Computed values

Crystal, System, Functional, Remark, Isotropic ²⁷Al hyperfine coupling a [MHz], Axial ²⁷Al hyperfine coupling b (A∥ = a + 2b) [MHz]
wurtzite AlN, "Al-site Os, charge -1, spin 1, about C3v symmetry, nucleus: Al with 4 N at 1.82 to 1.90 Å, 3.14 Å from the atom with the most spin, mean of 6 alike", r2SCAN on HSE06 geometries, the isotropic part lacks core polarization, 9.66, -0.71